## Al$_3$Pd$_2$Mg$_2$ in C2/m
r2SCAN results
field gradient Vzz (Mg): -1.62 ×10²¹ V/m²
field gradient's asymmetry (Mg): 0.45
quadrupole coupling size (Mg): 7.82 MHz
highest NQR line (Mg): 2.26 MHz
field gradient Vzz (Pd): -6.62 ×10²¹ V/m²
field gradient's asymmetry (Pd): 0.81

## Gd$_6$H$_2$C$_3$O in C2/m
r2SCAN results
nearest neighbours (Gd–C): 2.45 Å
nearest neighbours (Gd–O): 2.53 Å
nearest neighbours (Gd–H): 2.55 Å

## Mn$_4$GeC$_2$As in P$\bar{6}$m2
r2SCAN results
unscreened plasma energy of free electrons: 3.10 eV
least unscreened plasma energy over polarisations: 2.55 eV
lowest plasmon: 16.37 eV
sunlight absorbed by an opaque piece: 44 %
daylight through a 10 nm film: 22 %
width of hyperbolic range: 0.00 eV

## tetragonal double perovskite WCdSr$_2$O$_6$ in I4/m
r2SCAN results
mean Bader basin volume (Sr): 16.7 Å³
mean Bader basin volume (Cd): 13.3 Å³
mean Bader basin volume (W): 8.4 Å³
mean Bader basin volume (O): 13.5 Å³